According to r2SCAN+rVV10, Cs2NaCrI6 (space group P-3m1) has a net spin moment of 0.0 Bohr magnetons per atom.
According to r2SCAN+U, Co2KCs4F12 (space group P4/mmm, #123) (remark: the magnetic order is undecided) has a net spin moment of 0.3 Bohr magnetons per atom.
According to r2SCAN+D4, BiSbS2Cl2 (space group Pmc2_1, #26) has a net spin moment of 0.0 Bohr magnetons per atom.
At the DFT-r2SCAN level, Ga2Se2S (space group Cc, #9) shows a net spin moment of 0.0 Bohr magnetons per atom.
According to DFT-r2SCAN, KAg (space group Pm-3m) has a net spin moment of 0.0 Bohr magnetons per atom.
According to DFT (LDA), perovskite MnCaO3 (space group Pnma, #62) has a net spin moment of 0.0 Bohr magnetons per atom.
At the DFT-PBEsol level, Li2SiS3 (space group Cc, #9) shows a net spin moment of 0.0 Bohr magnetons per atom.
At the DFT-r2SCAN level, RbNa2VO4 (space group I-42m) shows a net spin moment of 0.0 Bohr magnetons per atom.